Simulation summary

r²SCAN run on Ga2AlIn3As6 (P31m, No. 157) (remark: without LO-TO splitting) finished: ω_max(Γ) = 337 1/cm
GGA-PBE run on Ga4AlSb5 (R3m) finished: formation enthalpy = -0.16 eV per atom
GGA-PBEsol run on Cu3Ni2Co (Cm, No. 8) finished: formation enthalpy = 0.16 eV per atom
r²SCAN run on MoReTe4, sheet finished: WF = 4.54 eV